First-principles data

Crystal & Symmetry & System & Method & Result & measured \\
\hline
A15 Nb3Ga & Pm-3n & neutral H interstitial, 32-atom cell & r2SCAN+SOC & DOS near E$_{F}$ (about ±0.4 eV) 1.104 states/eV per atom & - \\
V$_{3}$CrO$_{4}$Cl$_{4}$ & - & atomically thin sheet & PBE & total magnetic moment per atom 0.75 Bohr magnetons per atom & - \\
trigonal Se & - & - & rVV10 & calculated bandgap 0.56 eV & band gap = 1.79 eV (hexagonal (grey, metallic), 300 K) \\
HfZr$_{2}$S$_{6}$(10$\bar{1}$0) slab & P$\bar{3}$m1, no. 164 & 8.1 Å film & PBEsol & calculated bandgap 0.78 eV & - \\